Simulation summary

At the DFT-r2SCAN level, AgPt₃Au₂ (space group C2) (biaxial ε_∥ = +1.6%, (001) plane) shows a d_max from Ag to its first coordination shell of 2.968 Å and an out-of-plane strain ε_⊥ for the (001) orientation of -1.714 %.